Simulation summary

| compound | space group | case | functional | remark | static k value | experiment |
|---|---|---|---|---|---|---|
| SrCaZrPbO6 | R3 | +0.8% uniaxial strain along [1-100] | PBEsol | - | 22 | - |
| ordered Mg0.5Cd0.5Te | I-42d | - | PBEsol | - | 9 | - |
| cubic BZO | Pm-3m | +1.5% shear, axes [110] and [001] | r2SCAN | - | 54 | unstrained BaZrO3 (Pm-3m): static permittivity 43 (ceramic, at 1 MHz) |
| Ag2CuTaTe4 | P-42m | under 6 GPa pressure | PBEsol | doubtful | 12 | - |